Compound & Symmetry & System & Theory & Electron affinity [eV] \\
\hline
indium gallium aluminum selenide InGa$_2$AlSe$_6$ & C2/c, No. 15 & (001) slab, 6.5 Å thick film & DFT-LDA & 4.55 \\